Calculated properties

rev-vdW-DF2 run on atomic I adsorbed on Si-terminated CoSi2(111) precovered with 3.4 (EtCp) per nm², cell cross-section 1.49 nm^2 (remark: the layer has a lower arrangement that the search missed) finished: shortest bond from adsorbate I to surface Co = 2.70 Å, shortest bond from adsorbate I to surface Si = 2.89 Å